According to DFT-r2SCAN, tetragonal TaIrPtZn (I-4m2) (remark: without LO-TO splitting) has an ω_max(Γ) of 200 cm-1.
At the PET-OMAD-S (machine-learned potential) level, tetragonal Cu2AgAlS4 (I-42m) shows a Hill-averaged shear modulus GH of 15.52 GPa, an E_VRH of 43.82 GPa, an elastic stiffness coefficient c11 of 95.52 GPa, an elastic stiffness coefficient c12 of 80.43 GPa, an elastic stiffness coefficient c13 of 75.63 GPa and an elastic stiffness coefficient c33 of 89.47 GPa.
According to HISS+SOC, SnPb3CGe3 (P3m1) has a density of electronic states g(E) within roughly 0.2 eV on either side of the Fermi level of 0.097 states/eV per atom.
At the DFT-HSE06 level, rhombohedral LiScSn2O6 (R3) ([0001] axis strained uniaxially by +2.4%) shows a cell volume per atom of 11.6 Å³/atom.